Simulation summary

Q: What does r2SCAN+U give for TiVCl2F4 [P1]?
A: The K_0 is 38 GPa.